Computed values

- wurtzite AlAs (space group P63mc), (10-10) surface, 17.4 Å film: PBEsol mean distance to the nearest neighbour 2.438 Å, distance between the film's outermost nuclei 15.56 Å, shortest distance between two atoms 2.362 Å